Simulation summary

## CaI2 (P42/mnm)
r²SCAN results
average volume per atom: 42.8 Å³/atom

## CaCu3MnTc3O12 (R-3)
r2SCAN+U+rVV10 results
formation energy: -1.69 eV atom⁻¹

## orthorhombic NaCaSb (Pnma)
the relaxation of a second structure type (r2SCAN) results
calculated Kohn–Sham gap change on transformation to the half-Heusler phase: 0.42 eV
volumetric change ΔV/V on adopting the C1_b (half-Heusler) structure: 14.3 %

## BiRuF7 (P21/c)
r2SCAN+rVV10 results
mass density: 6.40 g cm⁻³
energy above the convex hull of competing phases: 26 meV per atom
E_coh per atom: 3.96 eV atom⁻¹

## PtAu2CrO6 (Cccm)
r2SCAN+U results
remark: the magnetic order is undecided
total magnetic moment per atom: 0.24 μB per atom

## tetragonal Lu2Ta3ReRu9Sn5 (I-4m2)
r²SCAN results
mass density: 13.07 g cm⁻³
energy above the convex hull of competing phases: 14 meV per atom
E_coh per atom: 6.12 eV atom⁻¹
electronic density of states at the Fermi level N(EF): 0.03 per eV per atom

## monoclinic Zn7FeScO10 (Pm)
r2SCAN+U results
modulus of elasticity in shear: 48 GPa
Young's modulus (Y): 131 GPa

## monoclinic SrCrCoPdP3 (P2/c)
r²SCAN results
average volume per atom: 17.0 Å³/atom

## tetragonal Fe2Ni (I4/mmm)
r²SCAN results
largest atomic magnetic moment: 2.91 Bohr magnetons
spontaneous magnetization: 2.13 T
Fermi-level spin polarization magnitude: 60 %
ferromagnetic stabilization energy relative to the lowest competing magnetic order: 76 meV per magnetic atom

## hexagonal Pt2InSb (P-6m2)
r2SCAN+rVV10 results
modulus of elasticity in shear: 46.6 GPa
Young's modulus (Y): 126 GPa

## cubic Ca2SnS4(310) surface (Fd-3m)
r2SCAN+rVV10 results
specific surface energy: 0.75 J m⁻²

## orthorhombic Mn3SiBi2 (Amm2)
r2SCAN+rVV10 results
mass density: 9.21 g cm⁻³
energy above the convex hull of competing phases: 109 meV per atom
E_coh per atom: 3.48 eV atom⁻¹
electronic density of states at the Fermi level N(EF): 0.53 per eV per atom

## tetragonal Ti2RhCu2Ge2Si2 (P4/mmm)
r²SCAN results
average volume per atom: 14.3 Å³/atom

## hexagonal InHf3N5 (P6_3/mmc)
r²SCAN results
average volume per atom: 14.0 Å³/atom

## rhombohedral YTi4N5 (R-3m)
r²SCAN results
formation energy: -1.87 eV atom⁻¹

## Sc4MnCo6Si (P-3m1), (01-12) surface
r2SCAN+rVV10 results
specific surface energy: 2.18 J m⁻²